Calculated properties

| compound | space group | system | method | remark | formation energy [eV] |
|---|---|---|---|---|---|
| Pt₂Ta₂HfS₁₀ | #2 | neutral Hfᵢ center, 30-atom cell, from the pure elements | vdW-DF2 | doubtful: it includes the strain energy of another functional's geometry | -1.82 |
| RhKRb₂Cl₆ | #164 | neutral V_Cl center, 30-atom cell, from the pure elements | GGA-PBEsol | - | 2.46 |
| AlB₇P₆As₂ | #156 | neutral B_P center (site 1 of 6), 48-atom cell, from the pure elements | GGA-PBEsol | - | 2.32 |
| α-Bi₂SeO₅ | - | neutral V_Se center, 32-atom cell, from the pure elements | PET-OMat-S+D3(BJ) (machine-learned potential) | - | 6.25 |
| In2GaPSb2 | P3m1 | neutral P-on-In antisite (next to 3 P and 1 Sb), 24-atom cell, from the pure elements | PET-OMat-S (machine-learned potential) | - | 2.04 |
| BiSr₄Br₅ | #12 | neutral Hᵢ center, 30-atom cell, from the pure elements | MACE-MPA-0 (machine-learned potential) | - | 0.27 |
| SnBa₃N | #194 | neutral V_Ba center, 30-atom cell, from the pure elements | r²SCAN+rVV10 | - | 3.20 |
| LaNiRuGe2 | I-4m2 | neutral Ni-on-Ru antisite, 25-atom cell, from the pure elements | vdW-DF-C09 | doubtful: it includes the strain energy of another functional's geometry | -0.16 |
| Al₃Co₃Si | #166 | neutral V_Si center, 28-atom cell, from the pure elements | GGA-PBEsol | - | 2.73 |
| Ga₂AgAu₅ | #140 | neutral V_Au center (6-fold site), 32-atom cell, from the pure elements | HSE | doubtful: it includes the strain energy of another functional's geometry | 0.22 |
| GaAl2Sb3 | P2 | neutral Ga vacancy, 24-atom cell, from the pure elements | r²SCAN | - | 2.76 |
| ZrAg2In | P4mm | neutral Ag-on-In antisite, 32-atom cell, from the pure elements | PET-OMat-S (machine-learned potential) | - | 0.33 |
| Cs2TcBr4I2 | I4/mmm | neutral Cs vacancy, 36-atom cell, from the pure elements | r²SCAN+SOC | doubtful: it includes the strain energy of another functional's geometry | 4.22 |
| ZnSn₂PbS₄ | #8 | neutral V_S center (site 4 of 4), 32-atom cell, from the pure elements | AM05 | doubtful: it includes the strain energy of another functional's geometry | 2.11 |
| ZrHf₄Se₅Te₅ | #156 | neutral V_Se center (site 3 of 5), 45-atom cell, from the pure elements | LDA | doubtful: it includes the strain energy of another functional's geometry | 3.33 |
| Rh3IrGe4 | Pm | neutral Rh-on-Ge antisite (site 4 of 4), 32-atom cell, from the pure elements | HSE | doubtful: it includes the strain energy of another functional's geometry | 2.94 |